Calculated properties

SevenNet-l3i5 (machine-learned potential) run on WCoSi4 (space group #123) finished: formation energy = -0.3 eV/atom